DFT results

| formula | space group | theory | density [g/cm³] | energy above competing phases [meV/atom] | cohesive energy [eV/atom] |
|---|---|---|---|---|---|
| Sn₃GeTeS₃ | Pmn2₁ | r2SCAN meta-GGA | 5.07 | 26 | 3.46 |